HSE06 at r²SCAN's lattice predicts that Ge on Al's site next to Si on Al's site in α-Al2O3 (R-3c) (charge -2, C3 symmetry) has a mean distance from Si to 3 O neighbours (for the defect's Si) of 1.629 Å.